Within r²SCAN, a P dopant on a Se site (site 1 of 2) in a sheet of ZrSe₂I₂ (1 in 12) is found to have an electron affinity χ of 5.05 eV.
A (11-20) film of MgTi3O6 (about 8 Å thick (on the ordered crystal's own axes), with N for the outermost O) was studied in HISS, where its calculated minimum direct band gap equals 2.698 eV.
Within PBEsol, the rhombohedral Zr₂C(112̄0) surface in R3̄m, #166 (5.0 Å film) is found to have a surface energy σ of 2.59 J/m2.
the hexagonal BaAuSn(112̄0) surface in P6̄m2, #187 (4.9 Å film) was studied in r²SCAN (remark: doubtful), where its D(E) averaged from about 0.2 eV below to about 0.2 eV above E_F equals 0.820 states/eV per atom.
the orthorhombic TiTaNbMo₆(010) surface in Fmm2, #42 (13.3 Å film) was studied in PBEsol, where its D(E) averaged from about 0.2 eV below to about 0.2 eV above E_F equals 0.821 states/eV per atom.
Within HSE06+D3(BJ), a Ce dopant on a Ta site (site 2 of 2) in 6R-TaS₂ in R3m, #160 (1 in 8) is found to have an energy of substitution of 0.33 eV.
Within r²SCAN, tetragonal Rb₂OsO₄ in I4̄2m, #121 is found to have an electron effective mass m* of 3.24 m0.
the tetragonal SrS₃(100) surface in P4̄2₁m, #113 (10.0 Å film) was studied in r²SCAN, where its surface energy σ equals 0.43 J/m2.
Within HSE06, monoclinic K₂Al₂SeSTe₂ in C2, #5 is found to have a density ρ of 3.228 g/cc, an average nearest-neighbor distance of 2.612 Å, an a-axis lattice constant of 11.75 Å, a cell parameter along the b axis of 7.538 Å, a lattice parameter c of 7.113 Å and a β (conventional cell) of 125.5 °.
monoclinic Mg₃LuSc₂N₃O₃ in C2/m, #12 was studied in HISS, where its calculated band gap E_g equals 2.55 eV.
Within SOGGA11, a Ga dopant on an Al site in tetragonal Y₂Cu₃Zn₄Al in P4̄m2, #115 (1 in 4) (remark: doubtful: it includes the strain energy of another functional's geometry) is found to have an energy of substitution of 0.03 eV.
monoclinic In₃GaAl₂As₆ in Cm, #8 was studied in LDA (remark: doubtful: it includes the strain energy of another functional's geometry), where its E_form equals -0.30 eV/atom.
Within PBEsol, cubic TaNbWRu in F4̄3m, #216 is found to have an E_form of -0.22 eV/atom.
Within PBEsol, a neutral Y vacancy in rhombohedral YRh₄Ga₂Al in R3̄m, #166 (32-atom cell) is found to have a D(E) averaged from about 0.4 eV below to about 0.4 eV above E_F of 0.250 states/eV per atom.
the tetragonal ZrNiSi(001) surface in P4/nmm, #129 (6.3 Å film) was studied in r²SCAN, where its WF equals 2.85 eV.
Within PBEsol+U, a film with its surfaces parallel to the (001) planes of NdTe (about 10 Å thick, with La for the outermost Nd) (remark: doubtful: the run may have ended in a false, metastable or unconverged electronic or spin state) is found to have a D(E) averaged from about 0.2 eV below to about 0.2 eV above E_F of 0.610 states/eV per atom, a spin polarisation near the Fermi level of 30.42 % and a highest spin magnetic moment among all atomic sites of 3.654 μB.